{"formula": "TaTi4C5", "sg": "#87", "xc": "DFT (r2SCAN)", "largest phonon frequency in the Brillouin zone [cm^-1]": 786, "phonon band center [cm^-1]": 434, "Debye characteristic temperature from the first moment of the phonon spectrum [K]": 832, "maximum phonon gap [cm^-1]": 85, "zero-point energy [meV atom⁻¹]": 80.7, "specific heat at constant volume at 298 K [J/(g K)]": 0.399}
{"formula": "AlScCu2O4", "sg": "#164", "xc": "DFT (r2SCAN)", "largest phonon frequency in the Brillouin zone [cm^-1]": 807, "ωLO,max at Γ [cm^-1]": 807, "phonon band center [cm^-1]": 366, "Debye characteristic temperature from the first moment of the phonon spectrum [K]": 701, "maximum phonon gap [cm^-1]": 26, "zero-point energy [meV atom⁻¹]": 68.0}